When a sheet of Ga2TeS [P-3m1] (4 layers) is calculated with HSE06+D3, the conduction band minimum below the vacuum level is 4.19 eV.
When indium at the germanium position in Ti4C3Ge [P63/mmc] (25% In-doped) is calculated with MS1, the electronic DOS in a window of about ±0.4 eV centered on the Fermi energy is 0.268 states/eV per atom.
We ran HSE06 on mercury at the gallium position in Ga2CaAs2 [P63/mmc] (substitution level 1/28) (remark: doubtful: it includes the strain energy of another functional's geometry) and found that its energy of substitution is 0.94 eV.
When a neutral gold-on-germanium antisite in GaAu2CaGe [P4/nmm] (30-atom host supercell, chemical potentials taken from the elemental phases) is calculated with HSE06 (remark: doubtful: it includes the strain energy of another functional's geometry), the ΔEf is 0.50 eV.